{"formula": "reaction NiCp(NO)(g) + 4 N2O(g) → Ni(s) + 5 CO(g) + 5/2 H2(g) + 9/2 N2(g)", "xc": "ωB97M-V with measured sublimation enthalpies", "remark": "this method missed its lab check", "heat of reaction at 298 K (ΔH) [eV]": -12.02}
{"formula": "reaction 1/2 [Cu(iPr-amd)]2(g) + 1/2 N2O(g) → Cu(s) + CH3CH(CH3)NC(CH3)NC(CH3)CH3(g) + 1/2 N2(g) + 1/2 H2O(g)", "case": "iPr-amd: N,N'-diisopropylacetamidinate", "xc": "ωB97M-V with measured sublimation enthalpies", "remark": "this method missed its lab check", "heat of reaction at 298 K (ΔH) [eV]": -1.22}
{"formula": "reaction WOF4(g) + 2 HCHO(g) → W(s) + CO2(g) + CO(g) + 4 HF(g)", "xc": "ωB97M(2) with measured sublimation enthalpies", "remark": "the same calculation in ωB97M-V missed its lab check", "heat of reaction at 298 K (ΔH) [eV]": 1.42}
{"formula": "the reaction RuCp2(g) + 8/3 HCHO(g) → Ru(s) + 5 C2H2(g) + 8/3 CO(g) + 8/3 H2(g)", "xc": "ωB97M-V with measured sublimation enthalpies", "remark": "this method missed its lab check", "heat of reaction at 298 K (ΔH) [eV]": 9.70}